formula	system	theory	remark	orders of magnitude by which uptake on W(110) is faster than on SiO2 at 150 °C	orders of magnitude by which uptake on W(110) is faster than on SiO2 at 250 °C	orders of magnitude by which uptake on W(110) is faster than on SiO2 at 350 °C
bare tungsten(110) versus amorphous SiO2, OH coverage 4.1 nm⁻²	initial uptake of bis(cyclopentadienyl)ruthenium with no inhibitor, precursor at 10 Pa	transition-state theory on optB88-vdW//r2SCAN+rVV10 (no better than guessing on published processes)	r2SCAN+rVV10 missed its lab check on sticking probabilities; first steps on ideal surfaces, not a film's selectivity; one patch of a glass that a learned potential made; the slab has a lower form; this approach missed its lab check on selectivity; uptake on W(110) may be too high	14.4	11.6	9.7